Simulation summary

Task: estimate the DFT (r2SCAN) result for ordered Sr0.75Ca0.25Sn3 (P4/mmm).
Answer: imaginary part of the interband dielectric function at 3 eV 5.6 and imaginary part of the interband dielectric function at 5 eV 4.8

Q: What does r2SCAN+rVV10 give for Sr3ZnGa (Cmcm)?
A: The imaginary part of the interband dielectric function at 0.5 eV is 76, the imaginary part of the interband dielectric function at 0.75 eV is 53, the imaginary part of the interband dielectric function at 1 eV is 29, the imaginary part of the interband dielectric function at 1.25 eV is 19, the imaginary part of the interband dielectric function at 1.5 eV is 17 and the imaginary part of the interband dielectric function at 2 eV is 11.

Q: What does r2SCAN+rVV10 give for ordered HgTe0.75S0.25 (R3m)?
A: The imaginary part of the interband dielectric function at 0.5 eV is 3.7, the imaginary part of the interband dielectric function at 0.75 eV is 3.5, the imaginary part of the interband dielectric function at 1 eV is 4.9, the imaginary part of the interband dielectric function at 1.25 eV is 4.9, the imaginary part of the interband dielectric function at 1.5 eV is 5.1 and the imaginary part of the interband dielectric function at 2 eV is 10.

Q: What does DFT (r2SCAN) give for Sc4ZrNi5 (P4/mmm)?
A: The imaginary part of the interband dielectric function at 0.5 eV is 29, the imaginary part of the interband dielectric function at 0.75 eV is 17, the imaginary part of the interband dielectric function at 1 eV is 16, the imaginary part of the interband dielectric function at 1.25 eV is 11, the imaginary part of the interband dielectric function at 1.5 eV is 7.5 and the imaginary part of the interband dielectric function at 2 eV is 8.4.

Q: What does DFT (r2SCAN) give for TiNi3Pt4 (I4/mmm)?
A: The imaginary part of the interband dielectric function at 0.5 eV is 84, the imaginary part of the interband dielectric function at 0.75 eV is 78, the imaginary part of the interband dielectric function at 1 eV is 66, the imaginary part of the interband dielectric function at 1.25 eV is 48, the imaginary part of the interband dielectric function at 1.5 eV is 40 and the imaginary part of the interband dielectric function at 2 eV is 31.

Q: What does DFT (r2SCAN) give for Ti2Pt9Zn (P4/mmm)?
A: The imaginary part of the interband dielectric function at 3 eV is 29 and the imaginary part of the interband dielectric function at 5 eV is 6.1.

Task: estimate the DFT (r2SCAN) result for NiInSn (F-43m).
Answer: imaginary part of the interband dielectric function at 0.5 eV 30, imaginary part of the interband dielectric function at 0.75 eV 14, imaginary part of the interband dielectric function at 1 eV 9.8, imaginary part of the interband dielectric function at 1.25 eV 9.0, imaginary part of the interband dielectric function at 1.5 eV 9.2 and imaginary part of the interband dielectric function at 2 eV 22

Q: What does DFT (r2SCAN) give for Ba2PdPt4Sb3 (P-4m2)?
A: The imaginary part of the interband dielectric function at 3 eV is 8.3 and the imaginary part of the interband dielectric function at 5 eV is 6.1.

Q: What does DFT (r2SCAN) give for Sr2NiP2 (C2/m)?
A: The imaginary part of the interband dielectric function at 0.5 eV is 8.6, the imaginary part of the interband dielectric function at 0.75 eV is 13, the imaginary part of the interband dielectric function at 1 eV is 6.5, the imaginary part of the interband dielectric function at 1.25 eV is 5.7, the imaginary part of the interband dielectric function at 1.5 eV is 13 and the imaginary part of the interband dielectric function at 2 eV is 9.3.

Q: What does DFT (r2SCAN) give for BaIr2Cu (R3m)?
A: The imaginary part of the interband dielectric function at 3 eV is 12 and the imaginary part of the interband dielectric function at 5 eV is 6.5.

Task: estimate the DFT (r2SCAN) result for NdRu2Si2 (I4/mmm).
Answer: imaginary part of the interband dielectric function at 3 eV 11 and imaginary part of the interband dielectric function at 5 eV 10

Q: What does DFT (r2SCAN) give for La2Ni6ZnGe (C2/m)?
A: The imaginary part of the interband dielectric function at 3 eV is 10 and the imaginary part of the interband dielectric function at 5 eV is 6.9.

Q: What does DFT (r2SCAN) give for HfPdPt (P-3m1)?
A: The imaginary part of the interband dielectric function at 3 eV is 12 and the imaginary part of the interband dielectric function at 5 eV is 12.

Task: estimate the DFT (r2SCAN) result for NbS (I4_1md).
Answer: imaginary part of the interband dielectric function at 3 eV 14 and imaginary part of the interband dielectric function at 5 eV 8.7

Task: estimate the DFT (r2SCAN) result for Sr2CuO4 (I4/mmm).
Answer: imaginary part of the interband dielectric function at 3 eV 1.9 and imaginary part of the interband dielectric function at 5 eV 0.20

Task: estimate the DFT (r2SCAN) result for CaScGa3 (Cmcm).
Answer: imaginary part of the interband dielectric function at 3 eV 12 and imaginary part of the interband dielectric function at 5 eV 8.2